crystal  space group  theory  result
orthorhombic Sn₄PtY  Cmcm  r2SCAN  theoretical band gap with spin-orbit coupling 0.00 eV
Sr2FeInO5  Cmc21  r2SCAN  mean spins with what they induce (Fe) 4.85 μB